At the r2SCAN meta-GGA level, In4AsTe3 (space group I4/mmm) shows a density of 6.72 g/cm³, an energy above competing phases of 136 meV/atom, a cohesive energy of 2.73 eV/atom and a states at Fermi level of 0.33 per eV per atom.